DFT results

| formula | case | functional | remark | molecular ΔE<sub>ads</sub> (negative for binding) [eV] |
|---|---|---|---|---|
| a-Al<sub>2</sub>O<sub>3</sub> with an OH site density of 7.2 sites/nm² | tetrakis(dimethylamido)hafnium adsorbed on a full inhibitor layer of acetylacetone (enol) (bound by Hacac + OH* → C5H7O2* + H2O; 3.6 per nm²), A = 1.11 nm² per cell | HSE06-D3(BJ)//r2SCAN+rVV10 | not checked against measurements; includes a rearrangement of the surface; one patch of a glass that a learned potential made; the slab has a lower form | -0.74 |